First-principles data

crystal & symmetry & system & functional & remark & result \\
\hline
Ga$_{6}$ZnMg$_{5}$ & #71 & aluminum atom occupying a magnesium lattice site (site 1 of 3), site fraction 1/15 & HSE06 & - & electronic density of states near the Fermi level (within about 0.4 eV) 0.312 states/eV per atom \\
NiCaGe & #129 & - & LDA & - & electronic density of states near the Fermi level (within about 0.2 eV) 0.724 states/eV per atom \\
AlNb$_{4}$C$_{2}$As & #187 & neutral arsenic vacancy, supercell of 32 atoms & r²SCAN & - & average outward breathing displacement of the defect's nearest neighbours -0.006 angstrom; largest displacement magnitude among host-lattice atoms 0.063 angstrom \\
NaGdS2 & R-3m & - & HSE12 & - & maximum spin magnetic moment on a single atom 6.874 μB \\
Sr2AuIn3 & Cm & (010) surface, 7.3 Å film & PBEsol & - & surface energy γ 0.80 J m⁻² \\
MnCoGe & Pnma & (010) surface, 7.4 Å film & HSEsol & - & net magnetization 1.78 μ_B/atom \\
AlIn$_{5}$As$_{2}$Sb$_{4}$ & #25 & neutral indium vacancy (site 1 of 5), supercell size: 24 atoms, reference: pure elements & r²SCAN & doubtful: it includes the strain energy of another functional's geometry & energy of formation 0.15 eV \\
ZrTiSi & P4/nmm & - & r²SCAN & - & electronic density of states near the Fermi level (within about 0.4 eV) 0.780 states/eV per atom \\
Y$_{3}$LaTe$_{4}$ & #65 & neutral tellurium vacancy (next to 1 La and 5 Y), supercell size: 48 atoms, reference: pure elements & r²SCAN & - & energy of formation 3.56 eV \\
ZrVCN (11$\bar{2}$0) & #166 & thickness t = 6.2 Å & r²SCAN & - & surface energy γ 2.51 J m⁻² \\
Ag$_{2}$Au & #70 & gallium atom occupying a gold lattice site, site fraction 1/8 & PET-MAD-S 1.6 (machine-learned potential) & - & substitution energy 0.16 eV \\
RuNiCu9Al & P3m1 & neutral Cu vacancy (next to 8 Cu), 36-atom cell & HSE06 & - & electronic density of states near the Fermi level (within about 0.4 eV) 0.366 states/eV per atom \\
Al$_{2}$Co$_{3}$Mg & - & film with its surfaces parallel to the (110) planes, t ≈ 8 Å, outermost Al atoms replaced with Tl & PBEsol & - & work function 4.08 eV \\
Nb2VSe4 & C2/m & - & BEEF-vdW & not the ground state & electronic density of states near the Fermi level (within about 0.2 eV) 0.404 states/eV per atom; spin polarization near E$_{F}$ 41.80 %; maximum spin magnetic moment on a single atom 2.058 μB \\
Cd8Te3Se4S & Cm & - & PBEsol & - & heat of formation -0.48 eV/atom \\
Cu$_{3}$Si (111) & #221 & thickness t = 4.2 Å & PBEsol & - & surface energy γ 1.27 J m⁻² \\
NiPd$_{6}$Co$_{2}$ (010) & #69 & thickness t = 11.1 Å & r²SCAN & - & net magnetization 0.79 μ_B/atom \\
Cs$_{2}$IBr$_{3}$F$_{2}$ & #107 & - & r2SCAN+rVV10 & - & electron effective mass m* 0.45 mₑ \\
Ge3Si2C & I-4m2 & neutral Ge vacancy (next to 4 Si), 54-atom cell, from the pure elements & LDA & - & energy of formation 1.48 eV \\
NbZrO$_{4}$F & #17 & lanthanum atom occupying a zirconium lattice site, site fraction 1/4 & r2SCAN0 & doubtful: the result may have an error that comes from the set-up or the analysis & computed largest energy gap near the Fermi level 4.998 eV \\
RuMn$_{4}$W & #216 & titanium atom occupying a tungsten lattice site, site fraction 1/4 & BLYP & doubtful: the average over energy may be far from the value at the Fermi level itself, and can even change the other way & electronic density of states near the Fermi level (within about 0.4 eV) 1.172 states/eV per atom \\
Ni2H & P-3m1 & neutral C interstitial, 27-atom cell, Ni-rich & HSE06 & doubtful: it includes the strain energy of another functional's geometry & energy of formation -0.01 eV \\
Al$_{6}$Cu$_{2}$NiPt & #156 & neutral copper vacancy (next to 8 Al and 3 Pt), supercell of 30 atoms & LDA & - & electronic density of states near the Fermi level (within about 0.4 eV) 0.217 states/eV per atom \\
Zn$_{3}$Pd & #139 & - & r²SCAN & - & electronic density of states near the Fermi level (within about 0.2 eV) 0.211 states/eV per atom; mean Fermi speed 11.09 10⁵ m/s \\
BaRuRhP2 & I-4m2 & - & PET-MAD-S 1.6 (machine-learned potential) & - & average volume per atom 20.0 Å3/atom \\
TaTiSb & #139 & - & PBEsol+DMFT & - & largest local d moment surviving at long times in the paramagnet 0.244 μB; maximum equal-time d-shell moment 1.691 μB; m*/m$_{band}$ 1.229 \\
Pt$_{5}$MgP & #123 & lead atom occupying a magnesium lattice site, site fraction 1/4 & PBEsol & - & electronic density of states near the Fermi level (within about 0.4 eV) 0.324 states/eV per atom \\
HgSbAs (11$\bar{2}$0) & #156 & thickness t = 4.0 Å & r2SCAN+SOC & doubtful: it includes the strain energy of another functional's geometry & surface energy γ 0.18 J m⁻² \\
GaLa$_{3}$O & #123 & - & MACE-MPA-0 (machine-learned potential) & doubtful: it relaxed to a cell whose proportions differ from the given one's by over 8%; without LO-TO splitting & highest phonon wavenumber at q = 0 (without LO–TO splitting) 254 cm⁻¹ \\
Hg$_{7}$CdS$_{4}$Se$_{4}$ & #6 & neutral mercury vacancy (site 3 of 7), supercell size: 32 atoms, reference: pure elements & LDA & doubtful: it includes the strain energy of another functional's geometry & energy of formation 2.50 eV \\
Al$_{2}$Ir$_{3}$Mn (10$\bar{1}$0) & #164 & thickness t = 3.7 Å & r²SCAN & - & electronic density of states near the Fermi level (within about 0.2 eV) 0.787 states/eV per atom; spin polarization near E$_{F}$ 13.14 %; maximum spin magnetic moment on a single atom 3.802 μB \\
AlGa$_{3}$P$_{3}$Sb & #38 & neutral aluminum on the phosphorus site (next to 4 Ga), supercell of 32 atoms & r²SCAN & - & computed E$_{LUMO}$ − E$_{HOMO}$ 0.000 eV; computed largest energy gap near the Fermi level 0.273 eV \\